First-principles data

- YPdZnGe2 (I-4m2): r²SCAN position of the reflectivity dip 520 nm, R_min at the reflectivity dip 44 %
- BaPtBi (C2/m): r2SCAN+rVV10 position of the reflectivity dip 420 nm, R_min at the reflectivity dip 32 %
- Sc₄Pt₃Ag (R3̄m): r²SCAN position of the reflectivity dip 440 nm, R_min at the reflectivity dip 20 %
- Sc₄AuC₂Bi (P6̄m2): r²SCAN position of the reflectivity dip 720 nm, R_min at the reflectivity dip 34 %